DFT results

Compound, System, Theory, Remark, Barrier height from the adsorbed reactant to the transition state [eV]
reaction RhCl(CO)2* → Rh(CO)2* + Cl* on Si-terminated MnP-type RhSi(011) (axes b < a < c) precovered with 7.6 CH3 per nm², 1.58 nm² surface supercell, optB88-vdW//rev-vdW-DF2, "the same calculation in rev-vdW-DF2 missed its lab check on clean surfaces' barriers; the surface itself rearranges; the layer rearranges into a higher form than its reference, and a lower one may exist; the barrier may be too high, as the path starts above the reactants' lowest state; the search may have missed a lower arrangement of the layer", 0.56